Computed values

Compound; Space group; Case; Functional; Result
Ru2TaTi; P4/mmm, #123; +2% equibiaxial strain in (110); r2SCAN meta-GGA; "density of states N(E) averaged over approximately E_F ± 0.2 eV 0.747 states/eV per atom; mean Fermi speed 3.706 10⁵ m/s"
GaInSb2; P3m1, #156; +1.5% [1-100] uniaxial strain; PET-OMAD-S (machine-learned potential); "E(ε) − E(0) 1.224 meV/atom; uniaxial stress (+ tensile, − compressive) 0.832 GPa"